Q: What does LDA give for ZrSHCl (space group R3m)?
A: The electron effective mass is 0.83 m_e.